We ran rev-vdW-DF2 on AlInGaBSb2As2 in Pm (remark: doubtful: it includes the strain energy of another functional's geometry) and found that its energy of mixing from AlInGaBAs4 and AlInGaBSb4 in the Pm structure is 22.45 meV/atom.